Simulation summary

formula  functional  heat of formation [eV per atom]
pyrochlore O₇Pr₂Sn₂  r2SCAN  -2.8